Computed values

Al₂HfIr₂Mn₂Ti [#115] was studied in r²SCAN, where its Pugh's ratio B/G equals 2.41, its longitudinal acoustic velocity equals 4.89 km/s, its speed of sound (transverse waves) equals 2.53 km/s, its average sound velocity equals 2.83 km/s, its Debye temperature equals 340 K and its glass limit of κ_lat equals 0.90 W/(m·K).